First-principles data

DFT-r2SCAN predicts that an O atom (bonded to 2 Ga and 1 Zn; to 2 Ga and 2 Zn without the defect; 3.29 Å from the defect) at an O vacancy (charge 0; the missing O was bonded to 1 In and 3 Zn; nearest metals Zn at 1.5 Å, In at 1.9 Å, Zn at 2.3 Å, Zn at 2.5 Å and Zn at 3.7 Å) in amorphous In-Ga-Zn oxide (In:Ga:Zn = 2:1:2) (remark: not checked against measurements; a learned potential made the glass; with the core hole its sign may differ) has an initial-state chemical shift of the O 1s binding energy from its mean in the defect-free film of -0.04 eV and an initial-state chemical shift of the O 1s XPS binding energy from the same atom's defect-free value of 0.36 eV.